DFT results

Crystal; Space group; Method; Result
LiCd2(SeO3)2(OH); P2_1/c; r2SCAN with spin–orbit coupling; "valence spin splitting 0.00 meV; valence spin splitting coefficient α 0.00 eV Å; conduction spin splitting 0.00 meV; conduction spin splitting coefficient α 0.00 eV Å"
PrTl; Pm-3m; r2SCAN; "electrons per atom (filled shells, Pr 5d) 2.2; band centre from the Fermi level (filled shells, Pr 5d) -1.67 eV; electrons per atom (filled shells, Tl 6s) 1.4; band centre from the Fermi level (filled shells, Tl 6s) -6.70 eV; electrons per atom (filled shells, Tl 6p) 2.0; band centre from the Fermi level (filled shells, Tl 6p) -1.52 eV"
Y6PdSe2S3; C2/m; r2SCAN; states at the Fermi level 0.46 per eV per atom
Sc3TiSn2N2; P3m1; r2SCAN; "elastic constant (C11) 239 GPa; elastic constant (C12) 73.5 GPa; elastic constant (C13) 62.3 GPa; elastic constant (C33) 255 GPa; elastic constant (C44) 81.0 GPa; elastic constant (C14) 2.0 GPa"
La3Pd4Ge4; Immm; r2SCAN; "mean Bader charge (La) 1.60 e; mean Bader charge (Pd) -0.78 e; mean Bader charge (Ge) -0.43 e"
SrPd3Ag2; P6/mmm; r2SCAN; "nearest neighbours (Pd–Ag) 2.74 Å; nearest neighbours (Sr–Ag) 3.19 Å"
Ba4AgGe3; Pmm2; r2SCAN; "resistivity times mean free path along worst axis 308 ×10⁻¹⁶ Ω m²; spin polarisation of current -40 %"
BaCaF; P4/nmm; r2SCAN+rVV10; formation energy -2.09 eV/atom